First-principles data

Crystal & Symmetry & System & Theory & Remark & Result \\
\hline
TiNbSi & I4mm & - & MACE-MPA-0 (machine-learned potential) & - & bulk modulus B 150 GPa \\
ScMgTlCl$_6$ & P312 & - & vdW-DF2 & without LO-TO splitting & maximum zone-center phonon frequency (no LO-TO splitting) 309 cm^-1 \\
ZrS2 & P63mc & on the lattice of VS2 & r2SCAN+rVV10 & - & lowest zone-center optical phonon frequency (negative if imaginary) 39.21 cm^-1 \\
Ni$_2$TaSi$_2$ & I4/mmm & - & HSE06 hybrid DFT & - & density of states N(E) averaged over approximately E$_F$ ± 0.2 eV 0.235 states/eV per atom \\